Calculations on Rh2Zn3Sn2 (No. 194) with r²SCAN yield a G-modulus of 28 GPa and an E of 77 GPa. With r2SCAN+rVV10, we obtain for Ca6Sn2O (No. 225) a G-modulus of 40 GPa and an E of 93 GPa. Calculations on Ti4SnN2 (No. 63) with r²SCAN yield a G-modulus of 101 GPa and an E of 255 GPa. With r²SCAN, we obtain for LaIr2Zn2 (No. 123) a G-modulus of 32 GPa and an E of 90 GPa. With DFT-LDA, we obtain for ScMgMo (No. 129) a G-modulus of 48 GPa and an E of 119 GPa. With r2SCAN+rVV10, we obtain for FeB12S11O54 (P1) a G-modulus of 40 GPa and an E of 90 GPa. Calculations on NaAuIn2 (No. 63) with r²SCAN yield a G-modulus of 22 GPa and an E of 59 GPa. With r²SCAN, we obtain for Sc2Mg3Ru (P4/mmm) a G-modulus of 37 GPa and an E of 92 GPa.